Simulation summary

Q: What does vdW-DF-C09 give for WSTe (R3m) (ordered R3m structure with 55% unlike-atom pairs) (remark: doubtful: it includes the strain energy of another functional's geometry)?
A: The energy per atom referenced to the R3m-ordered phase with 40% unlike pairs is -19.26 meV/atom.